Simulation summary

tetragonal zircon bismuth orthovanadate(110) surface in I4₁/amd, tetragonal, 7.7 Å thick; PET-OMat-S (machine-learned potential); γ_surf: 0.51 J m⁻²
Ge₄Si₃Sn in P4̄3m, cubic, neutral vacant Si site (Va_Si), cell size N_atoms = 32; LDA; average outward displacement of the defect's nearest neighbors: -0.272 Å; maximum host-atom displacement Δr_max: 0.480 Å
HfSSe, neutral vacant Se site (Va_Se) in a sheet, cell size N_atoms = 36; HSE06; VBM depth below vacuum: 4.86 eV
H₂O₆V₂Zr in P3̄m1, trigonal, 2D form, 2 monolayers; PBEsol; electron affinity: 5.19 eV
AlCdCuMn in P4mm, tetragonal; PBEsol; lowest zone-center optical phonon frequency (negative if imaginary): 109.6 1/cm
Ge₃Si₄Sn in Pm, monoclinic; PBE; enthalpy of formation: 0.07 eV atom⁻¹
Na₄SSe₅ in Cm, monoclinic; r²SCAN; enthalpy of formation: -0.78 eV atom⁻¹
InSb3Se3Te3 in Cm, sheet, 1 layer; MACE-MPA-0+D3(BJ) (machine-learned potential); cleavage energy Ecl: 0.42 J m⁻²